r2SCAN+rVV10 gives BiNiRbF6 [P3, #143] (remark: doubtful: it relaxed to a cell whose proportions differ from the given one's by over 8%) a volume of 14.7 Å3/atom.

PBEsol predicts that Sn2Co2Ni [P3m1, #156] has a lowest zone-center optical phonon frequency (negative if imaginary) of 80.68 cm^-1, a phonon-limited in-plane resistivity ρ_ab at 300 K of 14.31 μΩ cm, a phonon-limited resistivity along the c axis at 300 K of 32.03 μΩ cm, a λ_ep of 0.194 and an electron mean free path at 300 K of 7.571 nm.

r2SCAN+rVV10 gives TiMo2Ni9 [Fmmm] a volume of 11.4 Å3/atom.

As measured, Bi2Te3 (R-3m) has a smallest direct gap of 0.18 eV. LC-ωPBE predicts that Bi2Te3 [R-3c, #167] has a computed lowest direct bandgap of 4.905 eV.

SCAN predicts that InHf3N [Pm-3m, #221] has a volume of 17.4 Å3/atom.

optB88-vdW gives IrLaSb [P63/mmc, #194] a formation energy from the elements of -0.85 eV per atom.

r2SCAN predicts that titanite-type CaGe2O5 [C2/c, #15] (-2% biaxial strain in the (001) plane) has a lowest zone-center optical phonon frequency (negative if imaginary) of 74.85 cm^-1, a mean clamped-ion dielectric constant of 3.532 and a directionally averaged long-wavelength refractive index of 1.879.

MS2 predicts that Al3Cu2PdZr3 [P-62m, #189] has a volume of 16.8 Å3/atom.

HSE06 gives ordered RhNiAs0.5P0.5 [P4mm, #99] (remark: doubtful: it includes the strain energy of another functional's geometry) a formation energy from the elements of -0.71 eV per atom.

r2SCAN predicts that PtRhWV [Pmmm, #47] has a formation energy from the elements of -0.37 eV per atom.

PET-OMAD-S (machine-learned potential) gives Hf5Ga2C3 [R-3m] (at 4 GPa) (remark: without LO-TO splitting) a highest-frequency Γ mode without LO–TO splitting of 643 cm^-1.

PBEsol predicts that Fe2Pd3Ni [C2/m] has an incompressibility of 198 GPa.

LDA predicts that ordered Cd0.2Zn0.8Te [R3m, #160] has a hole conductivity effective mass (directional harmonic mean) of 0.210 m₀.

r2SCAN gives β-MoB [Cmcm] (+3.6% biaxial strain in the (100) plane, other dimensions held) a lowest zone-center optical phonon frequency (negative if imaginary) of 176.3 cm^-1.

r2SCAN+rVV10 gives WHfSe2Te2 [P-6m2, #187] (on the lattice of VWSe2Te2) a computed E_g of 0.00 eV.

r2SCAN+SOC gives RhCu2Ga [P4/mmm] a DOS within ~0.2 eV of E_F of 0.213 states/eV per atom and a ⟨v_F⟩ of 6.970 10⁵ m/s.

RS-DDH predicts that AcSCl [F-43m, #216] has a computed E_g of 5.33 eV.

LDA gives In7PAs6 [R3m, #160] (remark: doubtful: it includes the strain energy of another functional's geometry) a formation energy from the elements of -0.19 eV per atom.

PBEsol predicts that HfTeH2 [R3m] (remark: doubtful: the gap is so narrow that the bands may be inverted) has a hole conductivity effective mass (directional harmonic mean) of 0.245 m₀.

HSE06 predicts that CuSiAsSe [R3m] (on the lattice of CuSiAsS) (remark: doubtful) has a computed lowest direct bandgap of 0.611 eV.

vdW-DF3-opt2 predicts that SnTe [P63mc] has a DOS within ~0.2 eV of E_F of 0.058 states/eV per atom.

r2SCAN+D3(BJ) predicts that La2Al [P4/mmm, #123] (on the lattice of MgLa2) has a DOS within ~0.2 eV of E_F of 1.051 states/eV per atom.

PBEsol predicts that Mg2Ca2AsSe2Cl [Imm2, #44] has an electron effective mass m* of 0.21 m₀.

r2SCAN predicts that BaIr2O6 [P-31m] has a volume of 15.1 Å3/atom.

evGW0@PBEsol predicts that InCsO2 [R-3m, #166] (on the lattice of RbInO2) has a computed lowest direct bandgap of 4.017 eV.

PET-OMat-S (machine-learned potential) gives Al2RhPt3Y2 [P3m1, #156] a C44 of 45.23 GPa, an isotropic Poisson ratio (VRH) of 0.331, a longitudinal acoustic velocity (polycrystalline average) of 4.231 km/s, a polycrystalline shear wave velocity of 2.127 km/s and a θ_D from elastic constants of 267.2 K.

r2SCAN predicts that Fe5NiGa2 [I4/mmm] (-1% biaxial strain in the (100) plane) has a volume of 11.8 Å3/atom.

PBEsol gives AgNi2Sb [Fm-3m, #225] a volume of 14.2 Å3/atom.

GFN1-xTB (tight binding) predicts that ordered Sn0.4Si0.6 [Imm2, #44] has a volume of 25.9 Å3/atom.

SevenNet-l3i5 (machine-learned potential) gives InNiRhSc [Imm2, #44] (remark: doubtful) a volume of 16.3 Å3/atom.

PET-OMat-S (machine-learned potential) gives Pd3Se2 [R32, #155] a maximum zone-centre vibrational frequency of the computational cell of 202.0 cm^-1.

evGW0@PBEsol predicts that ordered Cs0.5Rb0.5LiHgSe2 [Cmm2, #35] has a computed lowest direct bandgap of 3.535 eV.